First-principles data

Within LDA on r2SCAN geometries, the coherent twin boundary on (111) in Pt (Fm-3m) (under 3% tensile strain along the plane's normal, counting the work against that constant stress) (remark: not checked against measurements) is found to have a fault energy of 127 mJ/m².
Within LDA on r2SCAN geometries, the twin lamella three spacings thick on (111) in AlP (F-43m) (both faces together) (remark: not checked against measurements) is found to have a fault energy of 7.9 mJ/m².
The Holt-type inversion domain boundary on (10-10) in gallium(III) nitride (GaN) (No. 186) (after sliding sideways from the ideal structure) was studied in HSE06 on r2SCAN geometries (remark: not checked against measurements), where its fault energy equals 3619 mJ/m².
Within r2SCAN, the (0001) I2 intrinsic stacking fault in indium(III) nitride (InN) (No. 186) (with 2×10²⁰ free electrons per cm³) (remark: not checked against measurements) is found to have a fault energy of 81.5 mJ/m².
The coherent (111) twin boundary in zinc telluride (ZnTe) (No. 216) (a rotation twin, under 2% compressive biaxial strain in the plane) was studied in LDA on r2SCAN geometries (remark: not checked against measurements), where its fault energy equals 6.6 mJ/m².
The coherent (111) twin boundary in gallium(III) arsenide (GaAs) (No. 216) (a rotation twin, with 10×10²⁰ free holes per cm³) was studied in HSE06 on r2SCAN geometries (remark: not checked against measurements; the cell has little or no gap), where its fault energy equals 20.0 mJ/m².
Within HSE06 on r2SCAN geometries, the intrinsic-type stacking fault on the (111) plane of gallium(III) phosphide (GaP) (No. 216) (with 10×10²⁰ free electrons per cm³) (remark: not checked against measurements) is found to have a fault energy of 32.7 mJ/m².
The shifted antiphase boundary (APB) on the (110) plane of zinc(II) sulfide (ZnS) (No. 216) (after sliding sideways from the ideal structure) was studied in HSE06 on r2SCAN geometries (remark: not checked against measurements), where its fault energy equals 498 mJ/m².
Within RPBE on r2SCAN geometries, the I1-type BSF on (0001) in hafnium metal (Hf) (No. 194) (under 2% tensile biaxial strain in the plane) (remark: not checked against measurements) is found to have a fault energy of 181 mJ/m².
the intrinsic fault in the (111) stacking of a random fcc Ir0.5Rh0.5 alloy (without segregation) was studied in PBEsol on r2SCAN geometries (remark: the same calculation in r2SCAN missed its lab check), where its fault energy equals 294 mJ/m².
the deformation stacking fault I2 on the (0001) basal plane of a random hexagonal close-packed Ru0.917Al0.083 alloy (without segregation) was studied in RPBE on r2SCAN geometries (remark: the same calculation in r2SCAN missed its lab check), where its fault energy equals 392 mJ/m².
The intrinsic-type stacking fault on the (111) plane of zinc(II) selenide (ZnSe) (No. 216) (with 2×10²⁰ free electrons per cm³) was studied in HSE06 on r2SCAN geometries (remark: not checked against measurements), where its fault energy equals 15.2 mJ/m².